Computed values

According to HSE06-D3(BJ)//r²SCAN+rVV10, the reaction O-H* + MoO2Cl2 → O-MoO2Cl* + HCl at a full inhibitor layer of (dimethylamino)trimethylsilane (bound by SiMe3(NMe2) + H* → SiC3H9* + C2H7N; 3.1 per nm²), less one molecule per cell, on surface-hydroxylated (-111)-oriented monoclinic HfO$_2$ carrying 2.3 terminally bound and 2.3 bridged OH per nm² (1.31 nm² cell) (remark: not checked against measurements; a lower path may exist; the reference layer relaxed to a lower form; the top may be a constrained point on the way into the layer) has a TS energy relative to separated reactants of -0.35 eV and a ΔE$_{TS}$ = E$_{TS}$(with inhibitor) − E$_{TS}$(without inhibitor), best site on each surface of 1.65 eV.
According to HSE06-D3(BJ)//r²SCAN+rVV10, the reaction Ru(tmm)(CO)3 → Ru(tmm)(CO)2* + CO (Ru(tmm)(CO)3 = tricarbonyl(trimethylenemethane)ruthenium) at a full inhibitor layer of (dimethylamino)dimethyl(octyl)silane (bound by SiMe2(nOct)(NMe2) + H* → SiC10H23* + C2H7N; 2.8 per nm²) on a-SiO$_2$ (4.1 OH/nm²) (1.45 nm² cell) (remark: not checked against measurements; from a constrained structure, not a true saddle; one patch of a glass that a learned potential made; the slab has a lower form) has a TS energy relative to separated reactants of 3.62 eV, a reaction barrier from the adsorbed state of 4.37 eV and a ΔE$_{TS}$ = E$_{TS}$(with inhibitor) − E$_{TS}$(without inhibitor), best site on each surface of 2.68 eV.